amorphous In-Ga-Zn-O (In:Ga:Zn = 1:2:1), In atom (bonded to 6 O; 3.11 Å from the defect) at interstitial H (charge -1; as H on metal; nearest metals In at 1.8 Å, Ga at 2.2 Å, Ga at 2.7 Å, Zn at 3.1 Å and In at 3.1 Å) by LAK on r2SCAN geometries (remark: such values missed their lab check, which had only other elements; a learned potential made the glass; usually not the lowest form at this charge) => C_Q(¹¹⁵In) -170 MHz
amorphous In-Ga-Zn-O (In:Ga:Zn = 2:1:1), In atom (bonded to 6 O; 3.99 Å from the defect) at an O vacancy holding two H (charge +2; as one H on metal and a hydroxyl; the missing O was bonded to 2 In and 2 Zn; nearest metals Zn at 1.9 Å, In at 2.2 Å, In at 2.2 Å, Zn at 2.6 Å and Zn at 3.5 Å) by HSE06 on r2SCAN geometries (remark: such values missed their lab check, which had only other elements; a learned potential made the glass) => C_Q(¹¹⁵In) 248 MHz
amorphous In-Ga-Zn-O (In:Ga:Zn = 10:1:1), In atom (bonded to 6 O; 3.65 Å from the defect) at an O vacancy (charge 0; the missing O was bonded to 4 In; nearest metals In at 1.9 Å, In at 2.1 Å, In at 2.3 Å, In at 2.3 Å and In at 3.4 Å) by r²SCAN (remark: such values missed their lab check, which had only other elements; a learned potential made the glass) => C_Q(¹¹⁵In) 154 MHz, quadrupole asymmetry parameter η 0.24
am-InGaZnO₄, In atom (with a share of the trapped electrons; neighbours O at 2.12, 2.15, 2.26 and 2.29 Å; nearest metal Zn at 2.99 Å; 2.86 Å from the defect) at interstitial H (charge -1; as a hydroxyl; nearest metals Zn at 2.6 Å, Zn at 2.7 Å, In at 2.7 Å, In at 2.9 Å and Zn at 3.4 Å) by LAK on r2SCAN geometries (remark: such values missed their lab check, which had only other elements; a learned potential made the glass; it may ionize in a larger cell; metals trap two of the electrons, and in HSE06 such forms are almost never as stable as charge +1) => C_Q(¹¹⁵In) 196 MHz, quadrupole asymmetry parameter η 0.58
amorphous In-Ga-Zn-O (In:Ga:Zn = 4:2:3), In atom (bonded to 6 O; 3.37 Å from the defect) at interstitial H (charge -1; as H on metal; nearest metals Ga at 1.6 Å, Zn at 2.0 Å, In at 2.7 Å, Zn at 3.0 Å and Zn at 3.3 Å) by HSE06 on r2SCAN geometries (remark: such values missed their lab check, which had only other elements; a learned potential made the glass; usually not the lowest form at this charge) => C_Q(¹¹⁵In) -150 MHz
amorphous In-Ga-Zn-O (In:Ga:Zn = 3:1:1), In atom (bonded to 6 O; 3.78 Å from the defect) at interstitial H (charge -1; as H on metal; nearest metals In at 2.0 Å, In at 2.0 Å, In at 2.8 Å, In at 2.9 Å and In at 3.0 Å) by r²SCAN (remark: such values missed their lab check, which had only other elements; a learned potential made the glass; usually not the lowest form at this charge; includes a lasting rearrangement of the glass) => C_Q(¹¹⁵In) 197 MHz, quadrupole asymmetry parameter η 0.41
amorphous oxide of In and Zn in the atomic ratio 1:1, In atom (bonded to 5 O; to 6 O without the defect; 2.38 Å from the defect) at an O vacancy holding one H (charge +1; as H on metal; the missing O was bonded to 4 In; nearest metals In at 2.1 Å, In at 2.1 Å, In at 2.4 Å, In at 2.5 Å and In at 3.6 Å) by LAK on r2SCAN geometries (remark: such values missed their lab check, which had only other elements; a learned potential made the glass) => C_Q(¹¹⁵In) 250 MHz
amorphous In-Ga-Zn-O (In:Ga:Zn = 2:2:1), In atom (bonded to 4 O; 2.84 Å from the defect) at interstitial H (charge +1; as a hydroxyl; nearest metals Ga at 2.5 Å, Zn at 2.6 Å, In at 2.8 Å, In at 2.8 Å and In at 3.0 Å) by HSE06 on r2SCAN geometries (remark: such values missed their lab check, which had only other elements; a learned potential made the glass) => C_Q(¹¹⁵In) 237 MHz
amorphous In-Ga-Zn oxide (In:Ga:Zn = 4:1:1), In atom (bonded to 5 O; 3.78 Å from the defect) at an O vacancy (charge +2; the missing O was bonded to 3 In and 1 Ga; nearest metals Ga at 2.1 Å, In at 2.5 Å, In at 2.5 Å, In at 2.6 Å and Zn at 2.8 Å) by LAK on r2SCAN geometries (remark: such values missed their lab check, which had only other elements; a learned potential made the glass) => C_Q(¹¹⁵In) -99 MHz
amorphous In-Ga-Zn-O (In:Ga:Zn = 3:1:2), In atom (bonded to 5 O at 2.04 to 2.24 Å), defect-free, quenched sample 4 by HSE06 on r2SCAN geometries (remark: such values missed their lab check, which had only other elements; a learned potential made the glass) => C_Q(¹¹⁵In) 350 MHz
amorphous In-Ga-Zn-O (In:Ga:Zn = 5:1:6), In atom (bonded to 6 O; 3.46 Å from the defect) at interstitial H (charge -1; as H on metal; nearest metals In at 1.9 Å, In at 1.9 Å, In at 2.8 Å, Zn at 3.0 Å and Zn at 3.2 Å) by r²SCAN (remark: such values missed their lab check, which had only other elements; a learned potential made the glass; usually not the lowest form at this charge) => C_Q(¹¹⁵In) 319 MHz, quadrupole asymmetry parameter η 0.36
amorphous In-Zn oxide (In:Zn = 5:1), In atom (with a share of the trapped electrons; neighbours O at 2.13, 2.28 and 2.31 Å; nearest metal In at 3.19 Å; 3.54 Å from the defect) at interstitial H (charge -1; as a hydroxyl; nearest metals Zn at 2.4 Å, Zn at 2.5 Å, In at 2.7 Å, In at 2.7 Å and In at 3.5 Å) by r²SCAN (remark: such values missed their lab check, which had only other elements; a learned potential made the glass; it may ionize in a larger cell; metals trap two of the electrons, and in HSE06 such forms are almost never as stable as charge +1; includes a lasting rearrangement of the glass) => C_Q(¹¹⁵In) -297 MHz, quadrupole asymmetry parameter η 0.44
amorphous In-Ga-Zn-O (In:Ga:Zn = 1:3:6), In atom (with a share of the trapped electrons; neighbours O at 2.07, 2.14 and 2.23 Å; nearest metal Zn at 2.59 Å; 2.91 Å from the defect) at interstitial H (charge -1; as a hydroxyl; nearest metals Zn at 2.4 Å, Zn at 2.7 Å, In at 2.7 Å, In at 2.7 Å and In at 2.8 Å) by LAK on r2SCAN geometries (remark: such values missed their lab check, which had only other elements; a learned potential made the glass; metals trap two of the electrons, and in HSE06 such forms are almost never as stable as charge +1; includes a lasting rearrangement of the glass) => C_Q(¹¹⁵In) 300 MHz, quadrupole asymmetry parameter η 0.80
amorphous In-Ga-Zn-O (In:Ga:Zn = 5:1:3), In atom (bonded to 6 O at 2.04 to 2.41 Å) (the lower in coupling of 2 such), defect-free, quenched sample 4 by LAK on r2SCAN geometries (remark: such values missed their lab check, which had only other elements; a learned potential made the glass) => C_Q(¹¹⁵In) -349 MHz
amorphous oxide of In and Ga in the atomic ratio 3:1, In atom (bonded to 5 O at 2.03 to 2.24 Å), defect-free, quenched sample 2 by r²SCAN (remark: such values missed their lab check, which had only other elements; a learned potential made the glass) => C_Q(¹¹⁵In) 454 MHz, quadrupole asymmetry parameter η 0.14
am-In₂O₃, In atom (bonded to 6 O; 3.78 Å from the defect) at an O vacancy holding two H (charge 0; as two H on metals; the missing O was bonded to 4 In; nearest metals In at 2.1 Å, In at 2.4 Å, In at 2.7 Å, In at 2.8 Å and In at 3.5 Å) by r²SCAN (remark: such values missed their lab check, which had only other elements; a learned potential made the glass; includes a lasting rearrangement of the glass) => C_Q(¹¹⁵In) 163 MHz, quadrupole asymmetry parameter η 0.47
amorphous oxide of In and Ga in the atomic ratio 1:1, In atom (bonded to 4 O; 3.15 Å from the defect) at interstitial H (charge +1; as a hydroxyl; nearest metals Ga at 2.4 Å, Ga at 2.5 Å, In at 2.5 Å, In at 2.6 Å and Ga at 3.1 Å) by r²SCAN (remark: such values missed their lab check, which had only other elements; a learned potential made the glass) => C_Q(¹¹⁵In) 248 MHz, quadrupole asymmetry parameter η 0.45
amorphous In-Zn oxide (In:Zn = 1:3), In atom (bonded to 6 O at 2.12 to 2.26 Å), defect-free, quenched sample 4 by r²SCAN (remark: such values missed their lab check, which had only other elements; a learned potential made the glass) => C_Q(¹¹⁵In) 162 MHz, quadrupole asymmetry parameter η 0.52
amorphous oxide of In and Ga in the atomic ratio 2:1, In atom (bonded to 6 O at 2.08 to 2.31 Å), defect-free, quenched sample 1 by r2SCAN with semicore states (remark: such values missed their lab check, which had only other elements; a learned potential made the glass) => C_Q(¹¹⁵In) -138 MHz